Computed values

BN(110) (F$\bar{4}$3m) on a Na$_{2}$PtO$_{2}$(001) (Immm) substrate; r²SCAN+rVV10 with HSE06 band edges; ΔE$_{v}$ (BN relative to Na$_{2}$PtO$_{2}$): -3.42 eV; ΔE$_{c}$ (BN relative to Na$_{2}$PtO$_{2}$): -0.815 eV
BiOI(001) (P4/nmm) on a MoSe$_{2}$(0001) (P6$_{3}$/mmc) substrate; r²SCAN+rVV10 with HSE06 band edges; ΔE$_{v}$ (BiOI relative to MoSe$_{2}$): -1.50 eV; ΔE$_{c}$ (BiOI relative to MoSe$_{2}$): -0.894 eV
As$_{2}$Te$_{3}$(100) (C2/m) on a FeP$_{2}$(010) (Pnnm) substrate; r²SCAN+rVV10 with HSE06 band edges; ΔE$_{v}$ (As$_{2}$Te$_{3}$ relative to FeP$_{2}$): 1.00 eV; ΔE$_{c}$ (As$_{2}$Te$_{3}$ relative to FeP$_{2}$): 0.0507 eV
Imma SiB3(110) on F-43m GaAs(110); r²SCAN+rVV10 with HSE06 band edges; ΔE$_{v}$ (SiB$_{3}$ relative to GaAs): -0.600 eV; ΔE$_{c}$ (SiB$_{3}$ relative to GaAs): 0.284 eV
Si$_{3}$N$_{4}$(10$\bar{1}$0) (P31c) on an AlInP$_{2}$(112) (P$\bar{4}$m2) [zincblende (110)] substrate; r²SCAN+rVV10 with HSE06 band edges; ΔE$_{v}$ (Si$_{3}$N$_{4}$ relative to AlInP$_{2}$): -1.95 eV; ΔE$_{c}$ (Si$_{3}$N$_{4}$ relative to AlInP$_{2}$): 2.00 eV
Bi$_{2}$TeO$_{5}$(100) (Aem2) on a BiOCl(001) (P4/nmm) substrate; r²SCAN+rVV10 with HSE06 band edges; ΔE$_{v}$ (Bi$_{2}$TeO$_{5}$ relative to BiOCl): 2.18 eV; ΔE$_{c}$ (Bi$_{2}$TeO$_{5}$ relative to BiOCl): 1.90 eV
PbCl$_{2}$(001) (Pnma) on an Ag$_{4}$SiO$_{4}$(101) (P4$_{2}$/n) substrate; r²SCAN+rVV10 with HSE06 band edges; ΔE$_{v}$ (PbCl$_{2}$ relative to Ag$_{4}$SiO$_{4}$): -1.64 eV; ΔE$_{c}$ (PbCl$_{2}$ relative to Ag$_{4}$SiO$_{4}$): 0.821 eV
RbErO$_{2}$(0001) (R$\bar{3}$m) on a TiO$_{2}$(100) (P4$_{2}$/mnm) substrate; r²SCAN+rVV10 with HSE06 band edges (remark: 4f levels left out); ΔE$_{v}$ (RbErO$_{2}$ relative to TiO$_{2}$): 2.28 eV; ΔE$_{c}$ (RbErO$_{2}$ relative to TiO$_{2}$): 4.00 eV
SrMg$_{2}$Bi$_{2}$(0001) (P$\bar{3}$m1) on an Al$_{5}$C$_{3}$N(0001) (P6$_{3}$/mmc) substrate; r²SCAN+rVV10 with HSE06 band edges; ΔE$_{v}$ (SrMg$_{2}$Bi$_{2}$ relative to Al$_{5}$C$_{3}$N): 1.76 eV; ΔE$_{c}$ (SrMg$_{2}$Bi$_{2}$ relative to Al$_{5}$C$_{3}$N): 0.0186 eV
CaSnO$_{3}$(0001) (R$\bar{3}$) on a La$_{2}$Pd$_{2}$O$_{5}$(110) (P4$_{2}$/m) substrate; r²SCAN+rVV10 with HSE06 band edges; ΔE$_{v}$ (CaSnO$_{3}$ relative to La$_{2}$Pd$_{2}$O$_{5}$): -2.47 eV; ΔE$_{c}$ (CaSnO$_{3}$ relative to La$_{2}$Pd$_{2}$O$_{5}$): -0.528 eV
GaN(11$\bar{2}$0) (P6$_{3}$mc) on a TiO$_{2}$(112) (I4$_{1}$/amd) substrate; r²SCAN+rVV10 with HSE06 band edges; ΔE$_{v}$ (GaN relative to TiO$_{2}$): 1.26 eV; ΔE$_{c}$ (GaN relative to TiO$_{2}$): 0.863 eV; vs expt.: the interface of GaN with TiO2: valence band offset = 0.09 eV (GaN's edge is the higher, oxidised Ti film, XPS), conduction band offset = 0.34 eV (GaN's edge is the higher, oxidised Ti film, XPS)
GaSe (0001) (P6_3/mmc)/Cs2PtCl6 (111) (Fm-3m); r²SCAN+rVV10 with HSE06 band edges; ΔE$_{v}$ (GaSe relative to Cs$_{2}$PtCl$_{6}$): 2.13 eV; ΔE$_{c}$ (GaSe relative to Cs$_{2}$PtCl$_{6}$): 0.773 eV
CsS(101) (Immm) on a BaBiO$_{3}$(111) (C2/m) substrate; r²SCAN+rVV10 with HSE06 band edges; ΔE$_{v}$ (CsS relative to BaBiO$_{3}$): -0.0192 eV; ΔE$_{c}$ (CsS relative to BaBiO$_{3}$): 2.10 eV
Immm LiC(011) on Pbcn MgTe2O5(001); r²SCAN+rVV10 with HSE06 band edges; ΔE$_{v}$ (LiC relative to MgTe$_{2}$O$_{5}$): -1.08 eV; ΔE$_{c}$ (LiC relative to MgTe$_{2}$O$_{5}$): 0.291 eV
R-3 ZnTiO3(10-14) on F-43m CdS(110); r²SCAN+rVV10 with HSE06 band edges; ΔE$_{v}$ (ZnTiO$_{3}$ relative to CdS): -1.48 eV; ΔE$_{c}$ (ZnTiO$_{3}$ relative to CdS): 1.17 eV
HfGeTe$_{4}$(010) (Cmc2$_{1}$) on a SrTiO$_{3}$(110) (Pm$\bar{3}$m) substrate; r²SCAN+rVV10 with HSE06 band edges; ΔE$_{v}$ (HfGeTe$_{4}$ relative to SrTiO$_{3}$): 2.32 eV; ΔE$_{c}$ (HfGeTe$_{4}$ relative to SrTiO$_{3}$): -0.364 eV